Simulation summary

At the HSE06 on r2SCAN geometries level, an In atom (bonded to 5 O; 3.89 Å from the defect) at interstitial H (charge -1; as H on metal; nearest metals Ga at 1.6 Å, Zn at 2.1 Å, Ga at 3.2 Å, Zn at 3.4 Å and In at 3.7 Å) in a-InGaZnO4 (low density, 4.75 g/cc) (remark: such values missed their lab check, which had only other elements; a learned potential made the glass; usually not the lowest form at this charge) shows a quadrupole coupling C_Q of ¹¹⁵In of 304 MHz. At the vdW-DF2 level, CF3 on unpassivated, bare W(110) (coverage 0.88 per nm², intact) (remark: the same calculation in r2SCAN+rVV10 missed its lab check; at best metastable, as a reacted form is lower in r2SCAN+rVV10) shows an adsorption energy (negative if bound) of -2.29 eV. At the DFT-HSE06 level, substitutional O in germanium (net spin 0 μB at charge 0 and 1 μB at charge -1) (remark: it has rearranged away from the named sites) shows a transition level above valence band (0/-1) of 0.33 eV and a transition level below conduction band (0/-1) of 0.46 eV. In experiments on Ge (Fd-3m), the defect level above the valence band is 0.3 eV (for O, acceptor (0/-), substitutional). According to scalar-relativistic r2SCAN, an isolated pair of neutral Cl and Ga atoms (lowest electronic state found) has a highest occupied orbital energy (1.1 Å apart) of -4.40 eV, a highest occupied orbital energy (1.2 Å apart) of -4.59 eV, a highest occupied orbital energy (1.3 Å apart) of -4.79 eV, a highest occupied orbital energy (1.4 Å apart) of -5.00 eV, a highest occupied orbital energy (1.5 Å apart) of -5.22 eV and a highest occupied orbital energy (1.6 Å apart) of -5.46 eV. According to r2SCAN-D4//PBE0-D3(BJ), the gas-phase reaction SnH3(iBu) → SnH2 + isobutane (remark: not checked against measurements) has a reaction enthalpy at 298 K of 59.1 kJ/mol. At the r2SCAN+rVV10 level, (cyclopentadienyl)indium adsorbed on amorphous Al2O3 with 7.2×10¹⁴ OH/cm² (1.11 nm² cell) (remark: one patch of a glass that a learned potential made; the adsorbed molecule has a nearly broken bond; the slab has a lower form) shows a change in the cell's dipole moment on adsorption (positive if its positive end points outward) of 0.05 e Å, a zero-point correction to the adsorption energy of 0.02 eV and a harmonic entropy of adsorption (250 °C, 1 bar) of -167 J/(mol K). At the DFT-PBEsol level, In (I4/mmm) (r2SCAN structure) shows a ballistic conductance per area (across the (001) plane) of 1.05 ×10¹⁵ S/m², a ballistic conductance per area (across the (100) plane) of 0.971 ×10¹⁵ S/m², a ballistic conductance per area (across the (110) plane) of 1.04 ×10¹⁵ S/m², a ballistic conductance per area (across the (101) plane) of 1.01 ×10¹⁵ S/m² and a ballistic conductance per area (across the (111) plane) of 1.02 ×10¹⁵ S/m². At the scalar-relativistic CCSD(T) level, an isolated pair of neutral K atoms (lowest electronic state found, head-on collision, by centre-of-mass energy) (remark: not checked against measurements) shows a distance of closest approach (at 1000 eV) of 0.4689 Å and a distance of closest approach (at 3000 eV) of 0.3039 Å.